compound; space group; case; theory; remark; result
Ca2MgCu2; #164; Al_{Mg} defect, 1-in-6 replacement; PET-OMat-S (machine-learned potential); -; energy of substitution -0.59 eV
Sc3BiTe2; #71; -; DFT (PBEsol); -; Debye temperature from elastic constants 258.3 K
SrPdAuGa2; #67; Cd_{Pd} defect, 1-in-6 replacement; hybrid DFT (HSE06); -; near-Fermi-level density of states (DOS, window half-width ≈ 0.4 eV) 0.411 states/eV per atom
Zn3Ga2Se6; #146; V_{Ga}^{0} defect (site 2 of 2), 44-atom simulation cell; DFT (LDA); doubtful: the moment doesn't fit the electron count, so bands are partly filled on this k-mesh; "total spin moment ms of the cell 1.304 μ_B; maximum spin magnetic moment on a single atom 0.144 μ_B"